{"compound": "amorphous InGaZnO4 of low density (5.53 g/cm³)", "system": "O atom (bonded to 2 Ga and 1 Zn; to 1 Ga and 3 Zn without the defect; 2.73 Å from the defect) at interstitial H (charge -1; as H on metal; nearest metals Ga at 1.5 Å, Ga at 2.5 Å, Ga at 2.6 Å, Zn at 3.2 Å and Ga at 3.4 Å)", "method": "DFT-r2SCAN", "remark": "such values missed their lab check; a learned potential made the glass; usually not the lowest form at this charge; includes a lasting rearrangement of the glass", "electric quadrupole coupling constant C_Q of the O-17 nucleus [MHz]": 2.63, "EFG asymmetry parameter η": 0.41}
{"compound": "gas-phase dissociative electron attachment e⁻ + BF3(PMe3) → BF2(PMe3) + F⁻", "method": "PBE0-D3(BJ)//ωB97X-D3(BJ)", "remark": "not checked against measurements", "0 K thermochemical threshold energy [eV]": 3.47}
{"compound": "amorphous In-Ga-Zn oxide (In:Ga:Zn = 1:2:1)", "system": "18 In atoms, defect-free, quenched sample 1", "method": "HSE06 on r2SCAN geometries", "remark": "such values missed their lab check, which had only other elements; a learned potential made the glass", "¹¹⁵In C_Q magnitude averaged over all sites [MHz]": 205, "average absolute nuclear quadrupole coupling constant (C_Q) of ¹¹⁵In for the 10 sites with 5-fold oxygen coordination [MHz]": 228, "average absolute nuclear quadrupole coupling constant (C_Q) of ¹¹⁵In for the 8 sites with 6-fold oxygen coordination [MHz]": 177}
{"compound": "HN(CH₃)₂(ads) on W(110)", "method": "rev-vdW-DF2", "nearest surface W distance from adsorbate N [angstrom]": 2.32, "d(C–N) in the adsorbate [angstrom]": 1.48}
{"compound": "an isolated pair of neutral P and Mo atoms", "system": "lowest electronic state found, relative to the separate atoms", "method": "scalar-relativistic CCSD(T)", "remark": "not checked against measurements; less sure, as one determinant describes the pair poorly", "pair potential V(r) at r = 1.1 Å [eV]": 68.95}
{"compound": "gas-phase dissociative ionization e⁻ + Zr(NCO)(OMe)3 → Zr(OMe)3 + NCO⁺ + 2 e⁻", "method": "PBE0-D3(BJ)//ωB97X-D3(BJ)", "remark": "not checked against measurements", "0 K thermochemical threshold energy [eV]": 16.90}
{"compound": "AlMe2Cl adsorbate on Si(100)-(2×1) with every dimer atom carrying one Cl", "system": "undissociated, 0.85 molecules/nm²", "method": "rev-vdW-DF2//r2SCAN+rVV10", "remark": "not checked against measurements; at best metastable, as a reacted form is lower in r2SCAN+rVV10", "energy of adsorption from one-half of an isolated [(CH3)2AlCl]2 molecule [eV]": 0.28}
{"compound": "Cu2O(100) with 5.6 bridging OH per nm² (a model of copper's native oxide)", "system": "reaction BuSH → SBu* + H* (by S-H scission; BuSH = butanethiol), 1.43 nm² cell", "method": "r2SCAN+rVV10", "remark": "not checked against measurements", "reaction energy from the separated reactants to the adsorbed products, with the surface annealed [eV]": -1.74}
{"compound": "aqueous cleavage of the B-O bond of [B(OH)2F-OSiH3]⁻ (a cluster model of borosilicate glass) by H3PO4", "system": "3 additional explicit water molecules, 1 M etchant, dissociative pathway", "method": "ωB97M-V/C-PCM//B3LYP-D4", "remark": "this method missed its lab check", "relative Gibbs energy of the pre-reactive complex (25 °C, separated reactants as zero) [kJ/mol]": -9.3, "Gibbs energy of the first transition state relative to the separated reactants (B-O breaks and H transfer, 25 °C) [kJ/mol]": 25.7, "free-energy change at 25 °C from the separated reactants to the intermediate with the bond broken and the site left vacant [kJ/mol]": -11.1, "ΔG of TS2 vs. separated reactants (B–O formation, 25 °C) [kJ/mol]": 13.3, "Gibbs energy ΔG of the post-reactive complex relative to the reactants at infinite separation (25 °C) [kJ/mol]": -12.5}
{"compound": "clean TiN (100) facet", "system": "tricarbonyl(2,3-dimethylbutadiene)ruthenium adsorbed on a full inhibitor layer of pyridine (bound by pyridine → C5H4N* + ½ H2; 4.5 per nm²), less one molecule per cell,, 1.78 nm² periodic slab model", "method": "r2SCAN+rVV10", "remark": "not checked against measurements; its electronic state is in doubt", "energy change on adsorption of the intact molecule (negative if bound) [eV]": -0.50}
{"compound": "orthorhombic hafnium(IV) oxide", "space_group": "Pca2₁", "system": "Al on the Hf site (Al_Hf), charge 0, spin 1/2, about C1 symmetry, nucleus: Hf with 7 O at 2.04 to 2.27 Å, 3.69 Å from the atom with the most spin", "method": "DD-PBE0 on HSE06 geometries", "remark": "a lower, rearranged state exists; the electron may be partly the host's own; the isotropic part lacks core polarization", "¹⁷⁷Hf isotropic hyperfine parameter a_iso [MHz]": -4.13, "dipolar ¹⁷⁷Hf hyperfine coupling constant T (A∥ = a_iso + 2T) [MHz]": 0.12}
{"compound": "wurtzite Al0.67Sc0.33N with Ga on 16.7% of the cation sites", "system": "(0001) film at -3% biaxial strain, one quasi-random Al24Sc16Ga8N48 cell", "method": "r2SCAN+rVV10", "average effective coordination number of N": 3.8, "average bond length of N [angstrom]": 1.933}
{"compound": "4H-carborundum", "system": "interstitial P (Pᵢ), 4H structure, net charge +1", "method": "r2SCAN + T-matrix", "remark": "not checked against measurements; the defect's scattering is probably a little low; a weak resonance can come from the cell's size", "frequency of resonant phonon scattering [THz]": 5.0}
{"compound": "gas-phase dissociative ionization e⁻ + NHMe → CH2=NH + H⁺ + 2 e⁻", "system": "parent molecule: methylaminyl radical", "method": "CCSD(T)//ωB97X-D3(BJ)", "remark": "not checked against measurements", "0 K thermochemical threshold energy [eV]": 14.88}
{"compound": "Nb–Hf pair (neutral atoms, isolated)", "system": "lowest electronic state found, head-on collision, vs. center-of-mass energy", "method": "scalar-relativistic LDA", "remark": "not checked against measurements; lacks spin-orbit coupling, which matters here", "apsis of the collision at 1 eV [angstrom]": 1.690, "apsis of the collision at 3 eV [angstrom]": 1.645, "apsis of the collision at 10 eV [angstrom]": 1.534, "apsis of the collision at 30 eV [angstrom]": 1.372, "apsis of the collision at 100 eV [angstrom]": 1.146}
{"compound": "β-trisilicon tetranitride", "space_group": "P6₃/m", "system": "In on the Si site (In_Si), net charge -3, off-centre In in the optimised geometry, akin to an interstitial with an adjacent vacancy", "method": "DFT-r2SCAN", "distance of the indium atom from its nominal lattice position [angstrom]": 1.92}
{"compound": "transition state in the aqueous cleavage of the Si-O bond of Si(CH3)3-OH (a cluster model of a low-k organosilicate) by HF", "system": "3 further explicit waters, etchant at 1 mol/L, direct path with no adduct; at this point: Si-F forms and Si-O breaks", "method": "ωB97M-V/SMD//B3LYP-D4", "Wiberg bond index of the Si–O bond to the leaving group": 0.51, "IAO atomic charge at the Si centre [e]": 1.57, "IAO atomic charge on the departing O atom [e]": -0.69, "Wiberg bond index of the forming Si–F bond": 0.05}
{"compound": "gas-phase reaction ReI(CO)5 → Re(CO)5 + I", "method": "a collision-limit estimate on CCSD(T)//PBE0-D3(BJ)", "remark": "not checked against measurements", "log10 of the upper limit to the high-pressure-limit rate constant (s⁻¹) at 200 °C": -13.0, "log10 of the upper limit to the high-pressure-limit rate constant (s⁻¹) at 300 °C": -7.7, "log10 of the upper limit to the high-pressure-limit rate constant (s⁻¹) at 400 °C": -4.1}
{"compound": "WSi2", "space_group": "I4/mmm", "system": "free-standing 1.95 nm thick (001) film, 15 atomic layers, both faces Si-terminated and cut 1.29 Å above the next W layer, 300 K, current along [010]", "method": "PBEsol + non-self-consistent spin-orbit coupling on rescaled r2SCAN geometries", "remark": "not checked against measurements", "ballistic-limit G/W (chemical potential shift Δμ = -0.2 eV) [G₀/nm]": 8.94, "ballistic-limit G/W (chemical potential shift Δμ = -0.1 eV) [G₀/nm]": 6.46, "ballistic-limit G/W (chemical potential shift Δμ = +0.1 eV) [G₀/nm]": 7.06, "ballistic-limit G/W (chemical potential shift Δμ = +0.2 eV) [G₀/nm]": 8.82}
{"compound": "N(CH₃)₃(ads) on Ir(111)", "method": "rev-vdW-DF2", "remark": "this method missed its lab check on binding energies", "harmonic Gibbs free energy of adsorption at 10 Pa and 200 °C [eV]": -0.08, "harmonic Gibbs free energy of adsorption at 10 Pa and 300 °C [eV]": 0.18, "harmonic Gibbs free energy of adsorption at 10 Pa and 400 °C [eV]": 0.45}
{"compound": "Mo(110) with 5.4×10¹⁴ cm⁻² Cl adsorbed on the terrace", "system": "etch step *MoCl4 + *Cl → MoCl5(g) (the Mo is an adatom, and takes Cl from the terrace), in-plane supercell area: 1.12 nm2", "method": "rev-vdW-DF2//r2SCAN+rVV10", "remark": "not checked against measurements", "reaction energy to the adsorbed products, before desorption [eV]": 0.28, "E(adsorbed product, lowest form found) − E(reactant state) [eV]": -0.14}
{"compound": "2H-aluminium nitride", "system": "Mg on the Al site (Mg_Al), charge 0, spin 1/2, about C3v symmetry, nucleus: Al with 4 N at 1.89 to 1.90 Å, 2.87 Å from the atom with the most spin", "method": "PBEsol on HSE06 geometries", "²⁷Al quadrupolar coupling constant [MHz]": 1.53, "spin density integrated over the atom's Voronoi cell [electrons]": -0.002}
{"compound": "nickel volume diffusion in crystalline fcc aluminum", "method": "DFT-PBEsol", "remark": "the same calculation in r2SCAN missed its lab check", "diffusion activation energy Q, including any defect formation [eV]": 1.63}
{"compound": "freestanding (100)-oriented tetragonal ZrO₂ (P42/nmc) thin film with a thickness of 8 cation layers", "system": "indices for (a, b, c) = (3.6, 3.6, 5.2) Å, 1 HF(ads) per 37 Å² on each side", "method": "r2SCAN+rVV10", "remark": "not checked against measurements", "cation layer 1–2 spacing change vs. bulk (layer 1 at surface, avg. of both sides) [%]": -18.1, "cation layer 2–3 spacing change vs. bulk (layer 1 at surface, avg. of both sides) [%]": 13.6, "cation layer 3–4 spacing change vs. bulk (layer 1 at surface, avg. of both sides) [%]": -8.1, "cation layer 4–5 spacing change vs. bulk (layer 1 at surface, avg. of both sides) [%]": 7.9}